First-principles data

[GGA-PBEsol] Rb₂Ag₂TiSe₄ (space group C222, #21): volume = 27.8 Å³ per atom
[GW (G₀W₀@HSE06)] In2Al3N5 (space group R3m), at 20 GPa: calculated smallest direct gap = 2.788 eV
[PET-OMat-S (machine-learned potential)] Nb₄Ni (space group Fmmm, #69): formation energy = -0.05 eV per atom
[r2SCAN+SOC] HfMo2TiN2 (space group Pm), on the lattice of HfZr2TiN2: density of states within about 0.2 eV of the Fermi level = 0.665 states/eV per atom
[HSE] HfZr₂GeO₈ (space group Cmm2, #35): calculated smallest direct gap = 4.088 eV
[r²SCAN] La₃CoSn (space group Pm3̄m, #221), +0.8% biaxial strain parallel to (111): calculated band gap = 0.00 eV
[HSE] Sr2Sc2O5 (space group C2/m), at 5 GPa: calculated band gap = 4.91 eV
[WC] ordered Ba₀.₅Sr₀.₅La₂MgO₅ (space group I422, #97): calculated band gap = 3.44 eV